Computed values

Ti2Pt9Zn in P4/mmm by r²SCAN -> average QTAIM atomic volume of Ti 8.7 Å3, average QTAIM atomic volume of Pt 16.9 Å3, average QTAIM atomic volume of Zn 10.1 Å3
Ta2Ru3Pd3 in Pmmm by r²SCAN -> average QTAIM atomic volume of Ta 12.6 Å3, average QTAIM atomic volume of Ru 15.6 Å3, average QTAIM atomic volume of Pd 15.4 Å3
C20H14Br4N6O6 in P-1 by r²SCAN+rVV10 -> average QTAIM atomic volume of C 8.9 Å3, average QTAIM atomic volume of H 4.5 Å3, average QTAIM atomic volume of O 18.4 Å3, average QTAIM atomic volume of N 13.8 Å3, average QTAIM atomic volume of Br 31.4 Å3
C20H14N2 in P2_1 by r²SCAN+rVV10 -> average QTAIM atomic volume of C 10.7 Å3, average QTAIM atomic volume of H 6.6 Å3, average QTAIM atomic volume of N 16.0 Å3
Fe2Ni9Sn in P4/mmm by r²SCAN -> average QTAIM atomic volume of Fe 10.2 Å3, average QTAIM atomic volume of Ni 11.4 Å3, average QTAIM atomic volume of Sn 14.7 Å3
Sc4MgRu in P4/mmm by r²SCAN -> average QTAIM atomic volume of Sc 18.1 Å3, average QTAIM atomic volume of Mg 28.4 Å3, average QTAIM atomic volume of Ru 29.4 Å3
Ta5Nb6Mo in Cmmm by r²SCAN -> average QTAIM atomic volume of Ta 18.7 Å3, average QTAIM atomic volume of Nb 16.9 Å3, average QTAIM atomic volume of Mo 19.1 Å3
PdS2Cl6 in P-1 by r²SCAN+rVV10 -> average QTAIM atomic volume of Pd 17.9 Å3, average QTAIM atomic volume of S 17.8 Å3, average QTAIM atomic volume of Cl 28.3 Å3
SmRhBi in Pnma by r²SCAN -> average QTAIM atomic volume of Sm 19.4 Å3, average QTAIM atomic volume of Rh 23.5 Å3, average QTAIM atomic volume of Bi 26.6 Å3
CaAg2Zn in Cmcm by r²SCAN -> average QTAIM atomic volume of Ca 15.0 Å3, average QTAIM atomic volume of Ag 25.7 Å3, average QTAIM atomic volume of Zn 19.4 Å3
CaTiSb in P4/nmm by r²SCAN -> average QTAIM atomic volume of Ca 15.1 Å3, average QTAIM atomic volume of Ti 16.6 Å3, average QTAIM atomic volume of Sb 42.9 Å3
LiSrGe2 in Pnma by r²SCAN -> average QTAIM atomic volume of Li 3.9 Å3, average QTAIM atomic volume of Sr 20.5 Å3, average QTAIM atomic volume of Ge 34.1 Å3
Cu2Th3S7 in P6_3 by r²SCAN -> average QTAIM atomic volume of Cu 12.6 Å3, average QTAIM atomic volume of Th 20.2 Å3, average QTAIM atomic volume of S 23.7 Å3
Pd2CuAu3 in Cmmm by r²SCAN -> average QTAIM atomic volume of Pd 15.1 Å3, average QTAIM atomic volume of Cu 11.1 Å3, average QTAIM atomic volume of Au 17.5 Å3
YGa2Sn2 in Cmcm by r²SCAN -> average QTAIM atomic volume of Y 16.9 Å3, average QTAIM atomic volume of Ga 18.8 Å3, average QTAIM atomic volume of Sn 29.1 Å3
C2H8N2O7V2Zn2 in P2_1 by r²SCAN+U+rVV10 -> average QTAIM atomic volume of N 12.2 Å3, average QTAIM atomic volume of H 4.4 Å3, average QTAIM atomic volume of Zn 10.2 Å3, average QTAIM atomic volume of V 7.7 Å3, average QTAIM atomic volume of C 7.5 Å3, average QTAIM atomic volume of O 16.2 Å3